Simulation summary

Formula	Symmetry	Theory	Result
CrO₃	#14	r2SCAN+rVV10	electron m* (∥ b) 0.89 m_0; electron effective mass along a direction 13° from [100] 6.2 m_0; electron mass 13° off the ab-plane normal 15 m_0
RbPbIO6	P6322	r2SCAN	in-plane electron effective mass m*ab 0.47 m_0; effective electron mass in the c direction 1.2 m_0
NiO₉P₂W	#62	r2SCAN+U	electron m* (∥ b) 1.6 m_0; effective electron mass in the a direction 18 m_0; effective electron mass in the c direction 49 m_0
BrNdO₃Te	#129	r2SCAN+rVV10	in-plane electron effective mass m*ab 0.16 m_0
Ca₅CrN₅	#57	r2SCAN	effective electron mass in the a direction 3.0 m_0; effective electron mass in the c direction 4.8 m_0
gillespite II (BaFeO₁₀Si₄)	-	r2SCAN+U	effective electron mass in the a direction 0.51 m_0; electron m* (∥ b) 0.53 m_0; effective electron mass in the c direction 0.56 m_0
C₈H₁₆CuIN₂	#20	r2SCAN+rVV10	effective electron mass in the c direction 0.84 m_0; electron m* (∥ b) 1.4 m_0; effective electron mass in the a direction 3.9 m_0
AgCd₃F₂₀Zr₃	#176	r2SCAN	effective electron mass in the c direction 0.37 m_0